Computed values

1. V4Al2O13 (C2/m): r2SCAN+U elastic shear modulus 75 GPa, Young's modulus of elasticity 194 GPa
2. NbAg2SbO6 (R-3): DFT-r2SCAN ρ 7.29 g/cc, signed distance to the hull of all other phases (positive above) 37 meV per atom, E_coh 4.74 eV/atom